formula  space group  case  theory  remark  result
initially clean rutile TiO2(110) with 0.9 adsorbed HF molecules per nm²  -  1.15 nm² cell  HSE06//r2SCAN+rVV10  sensitive to the slab's thickness  energy of the highest occupied electronic state in the slab's upper half, with the vacuum level at zero -8.68 eV; lowest unoccupied eigenvalue of the upper half of the slab, aligned to the vacuum level -4.83 eV
GaP  F-43m  yttrium on a gallium site at an antiphase domain boundary lying on (110), after sliding sideways from the ideal structure, charge 0, relative to its site in the bulk  r2SCAN (VASP)  not checked against measurements; the reference site may not be converged  site energy ΔE with a coordination shell of 3 P and 1 Ga, 0.9 Å from the central plane of the planar defect 0.722 eV; site energy at 2.9 Å from the fault center with 4 P neighbors -0.284 eV; site energy at 4.9 Å from the fault center with 4 P neighbors 0.005 eV; site energy at 6.8 Å from the fault center with 4 P neighbors -0.135 eV
TiN(111), with a full layer of O in the places of the next N, and H on one O in three  -  MoCl5 adsorbed on a full inhibitor layer of trimethoxy(propyl)silane (bound by Si(nPr)(OMe)3 + H* → SiC5H13O2* + CH4O; 1.8 per nm²), 1.62 nm² cell  transition-state theory on rev-vdW-DF2//r2SCAN+rVV10  not checked against measurements; each molecule is taken to wait as the bound ion; the adsorbed precursor is ionized, so this holds only at about one per cell; with estimated vibrations  Arrhenius Ea for molecular desorption at 400 °C 1.35 eV; log10(k_des/s⁻¹) for molecular desorption at 250 °C 3.8; log10(k_des/s⁻¹) for molecular desorption at 400 °C 6.7; log10(k_des/s⁻¹) for molecular desorption at 550 °C 8.5
PtAl2(100) slab  Fm-3m  outer planes as cut: Al2/Pt/Al2/Pt at depths of 0.0/1.5/3.0/4.4 Å  RPBE//rev-vdW-DF2  not checked against measurements  electron work function 3.90 eV
CH2C + H⁻ channel of DEA to gaseous C2H3  -  parent molecule: vinyl radical  ωB97M-V//ωB97X-D3(BJ)  not checked against measurements  Eth (thermochemical, 0 K) 2.48 eV
gaseous InH2(OMe)  -  name: dihydrido(methoxo)indium  ωB97M-V without VV10//ωB97X-D3(BJ)  -  μ_tot 1.67 D
a single Cu adatom on Ta(110) with Si in a quarter of its top layer  -  -  r2SCAN+rVV10  the added element's arrangement is assumed  place-exchange energy with a surface atom 0.150 eV
2×1-reconstructed Si(100) with both atoms of each dimer terminated by one H apiece  -  reaction Si-H* + PCl3 → Si-Cl* + PHCl2, 1.18 nm² cell  r2SCAN+rVV10  -  r(Si–Cl) for the bond formed, product structure 2.08 Å
slab model of the monoclinic Hf0.5Zr0.5O2 (010) surface (P21/c, free-standing, 3 cation layers)  -  Hf and Zr in alternate planes, bare  r2SCAN+rVV10  not checked against measurements; it may have no barrier to the lower form; only metastable  magnitude of the in-plane relative cation–anion displacement in the middle of the slab 0.084 Å; out-of-plane polar displacement of cations relative to anions at the film centre (magnitude) 0.006 Å
(-111)-oriented monoclinic HfO2 after surface hydroxylation (2.3 × 10¹⁴ terminal and 2.3 × 10¹⁴ bridging OH groups/cm²)  -  Si atom (in SiH3; bonded to 3 H, and to 2 O of the surface) of reacted SiH3Cl (split into SiH3 (on Hf and O) and Cl (on Hf)), coverage 0.76 per nm²  HSE06 ΔSCF on r2SCAN+rVV10 geometries  its lab check passed, but had no case like this; other products may be lower  Si 2p3/2 XPS binding energy referred to the vacuum level of the surface before adsorption and calibrated to a single measured peak 106.71 eV
one Au atom on free-standing graphene with a divacancy rebuilt as three pentagons and three heptagons  -  where it lands  r2SCAN+rVV10  -  net Bader charge of Au 0.02 e; Hirshfeld moment on Au 0.00 μB; total magnetic moment 0 μB; minimum Au–C distance 2.08 Å
(100) surface of Si0.5Ge0.5 whose dimers each carry OH on silicon and H on germanium, on alternate sides of the row  -  etch step (*Ge)(*GeH)(*Si)Si(OH) + HF(g) → (*Ge)(*Si)SiF(OH) + *GeH2 (HF breaking the Si-Ge dimer bond), at the Si that starts bonded to O at 1.66, Si at 2.36, Ge at 2.40 and Ge at 2.46 Å, whose 2.46 Å bond breaks, 1.22 nm² cell  r2SCAN+rVV10  one random arrangement of the alloy  out-of-plane dipole change per cell at the transition state (relative to the surface before reaction, positive outwards) -0.04 e Å; Hirshfeld charge of the reacting Si in the TS 0.26 e; Hirshfeld charge of the reacting Ge in the TS -0.01 e; Hirshfeld charge of the reacting F in the TS -0.13 e; Hirshfeld charge of the reacting H in the TS 0.08 e; change Δp in the outward component of the cell's electric dipole moment from the starting surface to the final state with products adsorbed -0.04 e Å
aqueous [Sc(C2H5O7P2)(OH)(H2O)3]⁻  -  distorted octahedral, singlet, ligand bound by 2 phosphoryl O, protonated at alcohol O and phosphoryl O; ligand, in any protonation state: 1-hydroxyethane-1,1-diphosphonate  ωB97M-V/SMD//B3LYP-D4 with no outer waters  -  HOMO eigenvalue -9.463 eV; LUMO energy (may be a diffuse state) 0.536 eV; ΔG_solv (implicit solvent) -515.3 kJ/mol; magnitude of the dipole moment with the center of mass as origin 24.06 D
P21/c phase of ZrO2  -  clamped to the polar phase's (011) plane at 0% biaxial strain, in its own lowest orientation  r2SCAN+rVV10  -  effective coordination number (ECN) of Zr 6.3; mean bond length of zirconium atoms 2.149 Å; effective coordination number (ECN) of O 3.2; mean bond length of oxygen atoms 2.152 Å
Ir  Fm-3m  Ca on Ir's site at the top of the slip by 1/6[11-2] on (111)  r²SCAN  not checked against measurements  segregation energy at the site closest to the fault plane (negative = bound) -0.416 eV; change in fault energy per 1% of sites, estimated for a dilute random solid solution -21.9 mJ/m²
isolated system of one neutral lithium atom and one neutral tungsten atom  -  lowest electronic state found  scalar-relativistic r2SCAN  -  energy of the next electron configuration found above the lowest at 1.5 Å separation 0.01 eV; energy of the next electron configuration found above the lowest at 1.6 Å separation 0.44 eV; energy of the next electron configuration found above the lowest at 1.8 Å separation 0.76 eV